DFT results

V_Al near the interfaces of SiO2 on polar-terminated Al0.25Ga0.75N, d = 1.4 Å from interface 2 into Al0.25Ga0.75N, (000-1) N-face of Al0.25Ga0.75N abutting SiO2, NN: 4 N by r2SCAN (remark: one site in one model; shallow levels aren't counted; the defect moves or rebonds away from this site; includes a wider rearrangement of the stack) => q(E_F = E_VBM), Al0.25Ga0.75N 3 e, stable charge state for the Fermi level at the Al0.25Ga0.75N conduction band minimum -3 e
V_N near the interfaces of Si3N4 on polar-terminated Al0.25Ga0.75N, 5.9 Å into the Al0.25Ga0.75N from interface 2 (N-face (000-1) Al0.25Ga0.75N against Si3N4), site bonded to 2 Al + 2 Ga by HISS (remark: one site in one model; shallow levels aren't counted) => q(E_F = E_VBM), Al0.25Ga0.75N 1 e, stable charge state for the Fermi level at the Al0.25Ga0.75N conduction band minimum -1 e